Relaxed structures from a DFT study of B on N's site in BN (F-43m)

They can include metastable forms, forms that only their symmetry keeps from distorting, and reference structures, such as a clean host or a free molecule. Many lattices were held, and may come from another functional. Learned potentials proposed many of the starting structures, and made any amorphous part.

A supercell with the defect (109 B and 107 N atoms, net moment 2 μB), relaxed in HSE06:
216
Lattice="0 10.8294 0 -10.8294 0 0 0 0 10.8294" pbc="T T T"
B -5.415 1.805 -0.001
B -7.215 3.614 -0.001
B -9.023 5.414 0
B -5.418 5.412 0
B -1.805 5.412 0
B -10.828 7.215 0.004
B -7.221 7.22 0
B -3.624 7.204 -0.001
B -5.417 9.024 0
B -3.611 10.827 0.002
N -9.9 0.935 0.892
N -6.317 0.903 0.902
N -2.712 0.907 0.904
N -8.112 2.717 0.901
N -4.515 2.71 0.903
N -0.901 2.708 0.9
N -9.925 4.513 0.902
N -6.316 4.513 0.903
N -2.708 4.511 0.903
N -8.119 6.314 0.903
N -4.519 6.311 0.903
N -0.904 6.314 0.905
N -9.922 8.108 0.906
N -6.319 8.122 0.903
N -2.723 8.103 0.905
N -8.126 9.928 0.901
N -4.513 9.926 0.904
B -0.826 9.956 0.876
B -9.031 0.003 1.797
B -5.417 0 1.806
B -10.822 1.807 1.796
B -7.219 1.807 1.804
B -3.619 1.814 1.808
B -9.021 3.611 1.805
B -5.417 3.611 1.806
B -1.804 3.609 1.804
B -10.828 5.412 1.807
B -7.218 5.413 1.806
B -3.612 5.41 1.807
B -9.019 7.211 1.808
B -5.418 7.218 1.806
B -1.806 7.208 1.813
B -7.224 9.025 1.804
B -3.616 9.022 1.808
B -1.877 0.056 1.893
B -10.816 8.947 1.888
N -8.122 0.903 2.707
N -4.515 0.903 2.71
N -0.901 0.911 2.721
N -9.926 2.709 2.708
N -6.317 2.708 2.708
N -2.709 2.709 2.709
N -8.12 4.512 2.709
N -4.514 4.511 2.709
N -0.903 4.51 2.709
N -9.926 6.311 2.713
N -6.317 6.316 2.709
N -2.711 6.311 2.711
N -8.121 8.12 2.71
N -4.515 8.12 2.709
N -0.907 8.083 2.747
N -9.921 9.924 2.725
N -6.319 9.927 2.708
N -2.725 9.924 2.73
B -7.221 0.001 3.61
B -3.625 0 3.627
B -9.024 1.805 3.609
B -5.418 1.806 3.612
B -1.808 1.816 3.623
B -10.828 3.61 3.61
B -7.22 3.609 3.61
B -3.612 3.611 3.612
B -9.023 5.412 3.612
B -5.416 5.414 3.611
B -1.806 5.409 3.614
B -7.219 7.218 3.611
B -3.612 7.217 3.613
B -0.002 7.198 3.631
B -9.018 9.021 3.62
B -5.418 9.023 3.611
B -1.807 9.016 3.623
B -10.828 10.826 3.617
N -9.926 0.903 4.514
N -6.318 0.903 4.512
N -2.71 0.904 4.517
N -8.121 2.708 4.512
N -4.513 2.707 4.513
N -0.902 2.711 4.516
N -9.926 4.511 4.514
N -6.317 4.512 4.513
N -2.71 4.511 4.514
N -8.121 6.316 4.513
N -4.514 6.316 4.514
N -0.904 6.305 4.525
N -9.925 8.117 4.519
N -6.317 8.121 4.513
N -2.712 8.118 4.519
N -8.118 9.926 4.517
N -4.519 9.926 4.519
N -0.904 9.925 4.516
B -9.022 0.001 5.416
B -5.418 0 5.418
B -1.805 0 5.418
B -10.828 1.806 5.416
B -7.219 1.806 5.414
B -3.612 1.807 5.418
B -9.023 3.61 5.414
B -5.416 3.61 5.415
B -1.806 3.612 5.417
B -7.219 5.414 5.415
B -3.612 5.413 5.416
B 0 5.41 5.419
B -9.022 7.217 5.418
B -5.416 7.218 5.416
B -1.806 7.215 5.42
B -10.828 9.022 5.418
B -7.218 9.023 5.417
B -3.613 9.022 5.419
N -8.119 0.904 6.315
N -4.513 0.903 6.317
N -0.902 0.904 6.316
N -9.925 2.71 6.314
N -6.316 2.708 6.317
N -2.709 2.709 6.316
N -8.121 4.513 6.317
N -4.513 4.512 6.317
N -0.903 4.513 6.317
N -9.926 6.316 6.318
N -6.317 6.317 6.318
N -2.71 6.315 6.319
N -8.12 8.121 6.317
N -4.514 8.121 6.319
N -0.903 8.121 6.319
N -9.925 9.927 6.317
N -6.316 9.927 6.317
N -2.708 9.927 6.318
B -10.826 0.004 7.218
B -7.215 0.001 7.216
B -3.611 0.002 7.219
B -9.021 1.808 7.215
B -5.414 1.806 7.22
B -1.805 1.809 7.216
B -7.219 3.611 7.219
B -3.611 3.61 7.22
B 0.001 3.616 7.214
B -9.023 5.415 7.22
B -5.416 5.414 7.22
B -1.806 5.412 7.218
B -10.828 7.219 7.219
B -7.22 7.219 7.22
B -3.613 7.217 7.219
B -9.021 9.025 7.218
B -5.417 9.023 7.219
B -1.804 9.026 7.22
N -9.921 0.91 8.111
N -6.314 0.904 8.12
N -2.709 0.904 8.118
N -8.119 2.71 8.119
N -4.512 2.708 8.122
N -0.902 2.722 8.108
N -9.925 4.515 8.119
N -6.316 4.513 8.122
N -2.709 4.513 8.121
N -8.121 6.318 8.122
N -4.513 6.316 8.122
N -0.902 6.313 8.118
N -9.926 8.121 8.119
N -6.317 8.121 8.122
N -2.709 8.12 8.12
N -8.111 9.928 8.111
N -4.515 9.927 8.119
N -0.901 9.93 8.12
B -9.01 0.004 9.008
B -5.415 0.001 9.024
B -1.797 0.01 9.019
B -10.828 1.827 9.002
B -7.216 1.807 9.022
B -3.609 1.806 9.024
B -9.021 3.614 9.022
B -5.414 3.61 9.024
B -1.805 3.613 9.021
B -10.828 5.414 9.024
B -7.219 5.416 9.024
B -3.612 5.412 9.023
B -9.024 7.221 9.025
B -5.418 7.218 9.023
B -1.808 7.207 9.013
B -10.821 9.033 9.02
B -7.219 9.025 9.023
B -3.62 9.021 9.014
N -8.114 0.908 9.921
N -4.511 0.902 9.928
N -0.896 0.948 9.88
N -9.921 2.718 9.919
N -6.314 2.709 9.926
N -2.709 2.71 9.925
N -8.119 4.515 9.926
N -4.513 4.512 9.927
N -0.902 4.513 9.926
N -9.927 6.316 9.927
N -6.318 6.317 9.927
N -2.71 6.313 9.926
N -8.122 8.123 9.927
N -4.515 8.12 9.926
N -0.901 8.11 9.917
N -9.899 9.937 9.891
N -6.317 9.927 9.927
N -2.713 9.927 9.92
B -7.221 0.002 10.827
B -10.796 0.071 10.752
B -9.011 1.82 10.826
B -1.796 1.808 10.82
B -10.826 3.611 10.826
B -3.61 3.61 10.828
B -1.878 8.94 10.767
B -9.031 9.032 10.826

A supercell with the defect (109 B and 107 N atoms), relaxed in HSE06:
216
Lattice="0 10.8294 0 -10.8294 0 0 0 0 10.8294" pbc="T T T"
B -7.223 0.001 -0.001
B -3.62 0.016 0.017
B -5.419 1.809 0
B -10.828 3.607 -0.001
B -3.613 3.611 -0.001
B -9.02 5.41 0
B -1.801 5.409 0.004
B -10.814 7.209 0.016
B -7.218 7.217 -0.001
B -5.42 9.028 0.004
N -9.907 0.922 0.9
N -6.32 0.904 0.902
N -2.751 0.936 0.907
N -8.116 2.714 0.901
N -4.525 2.72 0.902
N -0.904 2.706 0.901
N -9.925 4.51 0.902
N -6.315 4.514 0.902
N -2.708 4.513 0.902
N -8.11 6.305 0.902
N -4.512 6.317 0.903
N -0.9 6.312 0.905
N -9.893 8.079 0.907
N -6.317 8.122 0.902
N -2.697 8.132 0.909
N -8.124 9.926 0.901
N -4.517 9.93 0.905
B -0.76 10.07 1.044
B -9.026 -0.001 1.803
B -5.421 0.005 1.81
B -1.899 0.031 1.835
B -7.22 1.807 1.806
B -3.629 1.822 1.804
B -0.001 1.804 1.803
B -9.022 3.609 1.806
B -5.419 3.614 1.805
B -1.806 3.607 1.806
B -10.825 5.408 1.81
B -7.215 5.41 1.805
B -3.609 5.412 1.808
B -9.008 7.2 1.804
B -5.418 7.221 1.808
B -1.789 7.209 1.821
B -10.799 8.93 1.834
B -7.223 9.024 1.806
B -3.621 9.04 1.821
N -8.12 0.903 2.708
N -4.524 0.908 2.713
N -0.904 0.919 2.723
N -9.926 2.709 2.708
N -6.319 2.71 2.708
N -2.713 2.713 2.71
N -8.119 4.51 2.708
N -4.514 4.514 2.708
N -0.903 4.51 2.709
N -9.922 6.306 2.713
N -6.315 6.316 2.708
N -2.709 6.314 2.708
N -8.117 8.116 2.71
N -4.515 8.12 2.708
N -0.898 8.079 2.74
N -9.911 9.925 2.723
N -6.32 9.927 2.709
N -2.751 9.931 2.74
B -7.221 0.001 3.612
B -3.629 -0.001 3.626
B -9.025 1.804 3.609
B -5.42 1.807 3.612
B -1.81 1.812 3.616
B -7.22 3.609 3.611
B -3.612 3.611 3.612
B 0.001 3.609 3.612
B -9.022 5.41 3.612
B -5.415 5.415 3.611
B -1.805 5.41 3.614
B -7.218 7.217 3.612
B -3.61 7.219 3.612
B -0.001 7.2 3.626
B -9.018 9.02 3.616
B -5.419 9.025 3.614
B -1.808 9.022 3.608
B -0.002 10.828 3.607
N -9.926 0.903 4.513
N -6.319 0.904 4.515
N -2.713 0.905 4.518
N -8.122 2.708 4.513
N -4.515 2.709 4.514
N -0.904 2.713 4.517
N -9.926 4.51 4.515
N -6.317 4.512 4.513
N -2.71 4.513 4.514
N -8.12 6.315 4.514
N -4.513 6.317 4.513
N -0.902 6.305 4.525
N -9.924 8.116 4.517
N -6.317 8.12 4.514
N -2.71 8.119 4.516
N -8.117 9.926 4.517
N -4.525 9.927 4.525
N -0.904 9.925 4.51
B -9.023 0.001 5.414
B -5.419 0 5.419
B -1.806 0.001 5.411
B -7.22 1.805 5.414
B -3.612 1.806 5.416
B 0.001 1.807 5.414
B -9.024 3.609 5.414
B -5.416 3.61 5.415
B -1.806 3.612 5.417
B -7.22 5.414 5.415
B -3.612 5.414 5.415
B 0 5.41 5.419
B -9.023 7.217 5.416
B -5.416 7.218 5.415
B -1.806 7.217 5.416
B -7.218 9.023 5.417
B -3.612 9.024 5.416
B 0.001 9.024 5.411
N -8.12 0.904 6.315
N -4.514 0.903 6.319
N -0.903 0.904 6.315
N -9.926 2.71 6.315
N -6.317 2.708 6.317
N -2.709 2.709 6.318
N -8.121 4.512 6.317
N -4.513 4.513 6.318
N -0.903 4.514 6.319
N -9.926 6.316 6.319
N -6.317 6.316 6.318
N -2.709 6.317 6.319
N -8.12 8.12 6.318
N -4.513 8.12 6.319
N -0.903 8.122 6.318
N -9.926 9.927 6.315
N -6.315 9.927 6.319
N -2.708 9.927 6.318
B -10.824 0.005 7.213
B -7.215 0 7.215
B -3.608 0.003 7.217
B -9.022 1.807 7.215
B -5.415 1.806 7.219
B -1.804 1.809 7.216
B -7.22 3.61 7.218
B -3.611 3.61 7.219
B 0 3.614 7.215
B -9.024 5.415 7.219
B -5.416 5.413 7.218
B -1.807 5.413 7.218
B -10.827 7.221 7.217
B -7.22 7.218 7.219
B -3.614 7.216 7.215
B -9.02 9.025 7.215
B -5.417 9.022 7.218
B -1.801 9.028 7.215
N -9.922 0.908 8.111
N -6.315 0.903 8.12
N -2.709 0.902 8.12
N -8.12 2.709 8.12
N -4.513 2.708 8.122
N -0.902 2.72 8.11
N -9.926 4.514 8.12
N -6.317 4.513 8.121
N -2.709 4.514 8.121
N -8.121 6.317 8.122
N -4.512 6.317 8.122
N -0.902 6.318 8.123
N -9.927 8.121 8.12
N -6.315 8.12 8.121
N -2.708 8.122 8.122
N -8.11 9.927 8.11
N -4.511 9.927 8.123
N -0.9 9.93 8.118
B -9.008 0 9.005
B -5.417 0.003 9.026
B -1.788 0.016 9.016
B -7.218 1.807 9.022
B -3.61 1.807 9.024
B 0 1.822 9.005
B -9.023 3.611 9.022
B -5.415 3.61 9.023
B -1.806 3.611 9.022
B -10.827 5.412 9.026
B -7.22 5.414 9.023
B -3.614 5.41 9.021
B -9.022 7.219 9.024
B -5.419 7.216 9.021
B -1.813 7.202 9.008
B -10.814 9.042 9.016
B -7.218 9.024 9.022
B -3.627 9.016 9.008
N -8.116 0.906 9.921
N -4.515 0.903 9.925
N -0.897 0.937 9.885
N -9.924 2.714 9.921
N -6.317 2.71 9.925
N -2.71 2.712 9.924
N -8.12 4.513 9.925
N -4.513 4.514 9.925
N -0.903 4.513 9.926
N -9.927 6.315 9.925
N -6.315 6.316 9.925
N -2.708 6.317 9.927
N -8.118 8.119 9.924
N -4.513 8.122 9.927
N -0.897 8.134 9.94
N -9.893 9.932 9.885
N -6.317 9.927 9.926
N -2.695 9.933 9.94
B -10.796 0.034 10.739
B -1.938 8.89 10.699
B -9.016 1.813 10.824
B -1.807 1.804 10.827
B -7.217 3.612 10.828
B -5.417 5.412 10.827
B -3.628 7.202 10.822
B -9.026 9.022 10.827
